As dangling bond (backed by two Ga) with added H near the interface of Al2O3 on As-terminated GaAs(001), 0.7 Å below the upper Al$_2$O$_3$/As-terminated GaAs(001) interface (interface 1), in the GaAs | DFT-HSE06 (remark: one site in one model; shallow levels aren't counted; a lower structure may be missing) | stable charge across the gap of GaAs: 0.00 e
As dangling bond (backed by three Ga) with added H near the interface of HfO2 on GaAs(110), 0.9 Å deep in GaAs, from interface 1 at its top (110) face bordering HfO$_2$ | DFT-HSE06 (remark: one site in one model; shallow levels aren't counted; a lower structure may be missing) | stable charge across the gap of GaAs: 0.00 e